Simulation summary

Compound	Symmetry	Method	CBM effective mass [m_0]
Na2ThSb2	P-3m1	mBJ	0.82
In4Ga2P5As	P3m1	v2-sregTM	0.07
orthorhombic Na$_{2}$H$_{4}$O$_{2}$BrI	Pmm2, #25	r2SCAN+D3(BJ)-ATM	0.37
hexagonal AuRhO$_{2}$	P6$_{3}$/mmc, #194	r2SCAN+rVV10	0.55